Calculated properties

Q: What does DFT-PBEsol give for PbSnO3 (space group Pnma) (at 6 GPa)?
A: The enthalpy relative to the Fd-3m phase is -152.8 meV atom⁻¹.